- NbPdCu4 [F-43m, cubic]: r2SCAN meta-GGA L* 78, CIELAB a* (+ red, − green) -1, b* 0.00, CIELAB chroma C* 1
- Ce2OsN3 [Immm, orthorhombic]: r2SCAN meta-GGA avg. Bader vol. (Ce) 16.6 Å^3, avg. Bader vol. (Os) 16.1 Å^3, avg. Bader vol. (N) 11.7 Å^3